DFT results

PET-OMAD-S (machine-learned potential) run on wurtzite BeTe finished: volume = 22.1 Å³/atom